Calculated properties

According to rev-vdW-DF2, MoO2Cl2 adsorbed on Mo(110) precovered with 10.7 NH per nm² (1.12 nm² cell) (remark: this method missed its lab check on clean surfaces; the layer rearranges into a higher form than its reference, and a lower one may exist; it may split as it lands) has a change in adsorption energy from the clean surface (positive if weaker) of 2.26 eV. At the RPBE//rev-vdW-DF2 level, RhCl(PF3)2 adsorbed on Rh(111) precovered with 5.1 C2H5 per nm² (1.57 nm² cell) (remark: the same calculation in rev-vdW-DF2 missed its lab check on clean surfaces; it may split as it lands) shows a change in adsorption energy from the clean surface (positive if weaker) of 2.53 eV. According to RPBE//rev-vdW-DF2, Ru(CH2CHCHCH)* on O-precovered Ru(0001), 11.8 O nm⁻² (1.02 nm² cell) (remark: the same calculation in rev-vdW-DF2 missed its lab check on clean surfaces; it binds differently on the clean surface) has a change in adsorption energy from the clean surface (positive if weaker) of 1.23 eV. According to rev-vdW-DF2, cyclo[CCH2CH2CHCHCH2CH2CH] adsorbed on Ir(111) precovered with 5.0 O per nm² (1.61 nm² cell) (remark: this method missed its lab check on clean surfaces; the clean surface's cell may differ in width) has a change in adsorption energy from the clean surface (positive if weaker) of 0.23 eV. At the rev-vdW-DF2 level, SiH4 on Ni/Si-terminated NiSi(111) with preadsorbed Cp (1.9 nm⁻²) (1.54 nm² cell) (remark: this method missed its lab check on clean surfaces; the clean surface's cell may differ in width) shows a change in adsorption energy from the clean surface (positive if weaker) of 0.01 eV. According to r²SCAN+rVV10//rev-vdW-DF2, Mo((CH3)3CN)2(N(CH3)2)2 adsorbed on Si-terminated tetragonal MoSi2(112) precovered with 15.7 Si per nm² (1.65 nm² cell) (remark: the same calculation in rev-vdW-DF2 missed its lab check on clean surfaces; the surface itself rearranges; the layer rearranges into a lower form than its reference; the search may have missed a lower arrangement of the layer; the layer is metastable; it binds differently on the clean surface) has a change in adsorption energy from the clean surface (positive if weaker) of 0.12 eV. According to r²SCAN+rVV10//rev-vdW-DF2, AlH3(N(CH3)3) adsorbed on Al-terminated θ-CuAl2(001) precovered with 2.2 acac per nm² (1.83 nm² cell, acac: acetylacetonate) (remark: the same calculation in rev-vdW-DF2 missed its lab check on clean surfaces; the surface itself rearranges; the layer rearranges into a higher form than its reference, and a lower one may exist; the layer has a lower arrangement that the search missed; the clean surface's cell may differ in width) has a change in adsorption energy from the clean surface (positive if weaker) of 0.42 eV. According to rev-vdW-DF2, Co(iPr-amd)2 adsorbed on Si-terminated CoSi2(111) precovered with 16.1 Si per nm² (1.49 nm² cell, iPr-amd: N,N'-diisopropylacetamidinate) (remark: this method missed its lab check on clean surfaces; it binds differently on the clean surface) has a change in adsorption energy from the clean surface (positive if weaker) of 1.04 eV.